Simulation summary

| compound | symmetry | system | method | remark | result |
|---|---|---|---|---|---|
| tetragonal LaAg2O4 | I41/a, #88 | neutral point defect V_La, 28-atom cell, from the pure elements | MACE-MPA-0 (machine-learned potential) | - | defect formation energy 10.93 eV |
| tetragonal BeZn3Te4 | P-4m2, #115 | point defect Se_Te (next to 2 Be and 2 Zn), 1 in 16 | PET-OMAD-S (machine-learned potential) | - | ΔE_sub -0.47 eV |
| ZrNbSn | I4/mmm | - | r2SCAN | - | calculated band-gap energy 0.00 eV |
| hexagonal MgYAu2 | P63/mmc, #194 | point defect Li_Mg, 1 in 8 | r2SCAN | - | mean density of states in a window of roughly ±0.4 eV centred on E_F 0.514 states/eV per atom |
| Ca8Zn3CdSi4 | Pm-3m | - | MS-PBEl | doubtful: it includes the strain energy of another functional's geometry | E_f -0.28 eV/atom |
| monoclinic ordered Hf0.5Zr0.5Mo2O8 | C2, #5 | - | PBEsol | - | E_f -2.42 eV/atom |
| triclinic Ca9In4N | P-1, #2 | neutral point defect V_Ca (13-fold site), 28-atom cell | PBEsol | - | mean density of states in a window of roughly ±0.4 eV centred on E_F 0.672 states/eV per atom |
| VPt3 | Pm-3m | Sr substituting for V, 1 in 8 | HSE06 | - | mean density of states in a window of roughly ±0.4 eV centred on E_F 0.532 states/eV per atom; spin polarization around the Fermi energy 44.11 %; maximum site-projected spin moment 1.869 μB |
| double perovskite Sr2GdRuO6 | - | neutral point defect O_i, 40-atom cell, from the pure elements | SevenNet-l3i5 (machine-learned potential) | not the ground state | defect formation energy 1.02 eV |
| rhombohedral RuPt | R-3m, #166 | (10-11)-oriented surface, 9.3 Å film | HSE12s | doubtful: it includes the strain energy of another functional's geometry | surface energy σ 2.43 J m-2 |
| MgCd2Hg2O5 | C2/m | - | r2SCAN | doubtful: the cell and its end members may not have kept one structure | alloy formation enthalpy from the I4/m parent compounds MgCd4O5 and MgHg4O5 3.805 meV per atom |
| Ruddlesden-Popper dibarium stannate | - | point defect As_O (next to 1 Sn), 1 in 20 | HSE06 | doubtful: it includes the strain energy of another functional's geometry | ΔE_sub 6.18 eV |